At the r²SCAN level, cadmium on the sodium site (4-fold site) in orthorhombic disodium chromate (Cmcm, #63) (1 in 12) (remark: doubtful) shows a relative change in volume per atom of -0.115 %.
At the GGA-PBE level, the (11-20) surface of CuPt-ordered GaAlAs2 (R3m) (8.0 Å film) (remark: doubtful: it includes the strain energy of another functional's geometry) shows a surface energy γ of 0.62 J m⁻².
According to GGA-PBE, a (1 0 0) slab of orthorhombic rubidium trisulfide (Cmc2_1, #36) (11.3 Å film) has a surface energy γ of 0.20 J m⁻².
At the rev-vdW-DF2 level, a (1 1 1) slab of AuCu3-type LuPd3 (6.9 Å film) (remark: doubtful: it includes the strain energy of another functional's geometry) shows a surface energy γ of 1.75 J m⁻².
At the revPBE level, a (11-20) slab of trigonal ordered Cd0.5Zn0.5S (P3m1, #156) (3.9 Å film) shows a VBM depth below vacuum of 6.16 eV.
According to rSCAN, a sheet of Hf3SSe5 (R3) (1 layer) has a VBM depth below vacuum of 6.05 eV.
According to PET-MAD-S 1.6 (machine-learned potential), monoclinic ordered PbS0.125Se0.375Te0.5 (C2/m, #12) has a compression modulus of 44 GPa.
At the HSE06@PBE level, the (010) surface of MgGeAs2 (Pna21) (12.6 Å film) shows a computed bandgap of 1.66 eV.